Simulation summary

Within r²SCAN+rVV10, Sr(ClO4)2·4H2O (space group P-1) is found to have a ⟨q_Bader⟩(Sr) of 1.74 e, a ⟨q_Bader⟩(H) of 0.63 e, a ⟨q_Bader⟩(Cl) of 3.36 e and a ⟨q_Bader⟩(O) of -1.12 e.

Within r²SCAN+U, FeVO4 (space group Pnc2) is found to have a ⟨q_Bader⟩(Fe) of 1.98 e, a ⟨q_Bader⟩(V) of 2.37 e and a ⟨q_Bader⟩(O) of -1.09 e.

Within DFT-r2SCAN, Sc2Si9B36C (space group Cm) is found to have a ⟨q_Bader⟩(Sc) of 1.78 e, a ⟨q_Bader⟩(Si) of 1.18 e, a ⟨q_Bader⟩(B) of -0.32 e and a ⟨q_Bader⟩(C) of -2.52 e.

Within DFT-r2SCAN, CoRuZnGa (space group I-4m2) is found to have a ⟨q_Bader⟩(Co) of 0.09 e, a ⟨q_Bader⟩(Ru) of -0.68 e, a ⟨q_Bader⟩(Zn) of 0.27 e and a ⟨q_Bader⟩(Ga) of 0.32 e.

Pt9ZnSn2 (space group P4/mmm) was studied in DFT-r2SCAN, where its ⟨q_Bader⟩(Pt) equals -0.36 e, its ⟨q_Bader⟩(Zn) equals 0.79 e and its ⟨q_Bader⟩(Sn) equals 1.24 e.

YScZn6 (space group P4/mmm) was studied in DFT-r2SCAN, where its ⟨q_Bader⟩(Y) equals 1.48 e, its ⟨q_Bader⟩(Sc) equals 1.41 e and its ⟨q_Bader⟩(Zn) equals -0.48 e.

CuCoTiS4 (space group Imma) was studied in DFT-r2SCAN, where its ⟨q_Bader⟩(Cu) equals 0.61 e, its ⟨q_Bader⟩(Co) equals 0.84 e, its ⟨q_Bader⟩(Ti) equals 1.86 e and its ⟨q_Bader⟩(S) equals -0.83 e.

Zr2Sn3 (space group C2/m) was studied in DFT-r2SCAN, where its ⟨q_Bader⟩(Zr) equals 1.13 e and its ⟨q_Bader⟩(Sn) equals -0.75 e.